First-principles data

With r2SCAN meta-GGA, we obtain for Sc4Au6CuPd [I4mm] a V/N of 18 A^3/atom.
Calculations on LaYNb2O8 [I-4] with SevenNet-0+D3(BJ) (machine-learned potential) yield a V/N of 13 A^3/atom.
With DFT (PBEsol), we obtain for NiAs-type titanium arsenide [P6$_3$/mmc, hexagonal] (at 6 gigapascals) a V/N of 16 A^3/atom.
Calculations on WCo$_3$In$_2$ [P4/mmm, tetragonal] with SCAN+rVV10 yield a V/N of 14 A^3/atom.